Simulation summary

Task: estimate the HSE06 hybrid DFT result for Bi4CdTe7 [P-3m1].
Answer: theoretical minimum vertical gap between the valence and conduction bands 0.74 eV and theoretical band-gap energy (incl. SOC) 0.12 eV

Task: estimate the HSE06 hybrid DFT result for ilmenite-type manganese metastannate.
Answer: theoretical minimum vertical gap between the valence and conduction bands 2.61 eV, mass per unit volume 6.12 g/cm³ and energy above the convex hull of competing phases 8 meV atom⁻¹

Q: What does HSE06 hybrid DFT give for BaCaTi2O6 [Amm2]?
A: The theoretical minimum vertical gap between the valence and conduction bands is 4.05 eV and the theoretical band-gap energy (incl. SOC) is 3.69 eV.

Task: estimate the HSE06 hybrid DFT result for CdZn4Se4S [I-4].
Answer: theoretical minimum vertical gap between the valence and conduction bands 2.38 eV

Q: What does HSE06 hybrid DFT give for Na2GeO3 (sodium germanate) [Cmc21]?
A: The theoretical minimum vertical gap between the valence and conduction bands is 5.19 eV and the theoretical band-gap energy (incl. SOC) is 4.97 eV.

Q: What does HSE06 hybrid DFT give for Ca2CdSe3 [P3m1]?
A: The theoretical minimum vertical gap between the valence and conduction bands is 2.44 eV and the theoretical band-gap energy (incl. SOC) is 2.31 eV.

Task: estimate the HSE06 hybrid DFT result for Ba2InO3F [P4/nmm].
Answer: theoretical minimum vertical gap between the valence and conduction bands 4.44 eV

Task: estimate the HSE06 hybrid DFT result for Bi3SbS6 [Pmc21].
Answer: theoretical minimum vertical gap between the valence and conduction bands 1.87 eV